| Formula | Space group | Theory | Remark | ΔH<sub>f</sub> [eV atom⁻¹] |
|---|---|---|---|---|
| TiRuAuPt | Pmmm | BEEF-vdW | - | -0.40 |
| MgBeSi2As4 | I-4 | TM | doubtful: it includes the strain energy of another functional's geometry | -0.20 |
| WAg<sub>5</sub> | R32 | DFT-r2SCAN | - | 0.65 |
| MoCr<sub>7</sub> | I4/mmm | RPA@r2SCAN | - | 0.04 |
| AuB<sub>4</sub> | R-3m | DFT-r2SCAN | - | 0.59 |
| A15 Ta<sub>3</sub>Sb | - | DFT-HSE06 | - | -0.24 |
| CuIn<sub>4</sub>AlTe<sub>8</sub> | P-42m | PBEsol+D3(BJ) | doubtful: it includes the strain energy of another functional's geometry | -0.16 |
| Ti<sub>5</sub>Rh<sub>3</sub> | Im-3m | PET-OMAD-S (machine-learned potential) | - | -0.63 |